{"compound": "the reaction CHNH2* → NH2* + CH* on Si-terminated tetragonal MoSi2(112)", "method": "optB88-vdW//rev-vdW-DF2", "remark": "the same calculation in rev-vdW-DF2 missed its lab check; the surface itself rearranges", "activation barrier from the adsorbed reactant [eV]": 0.56}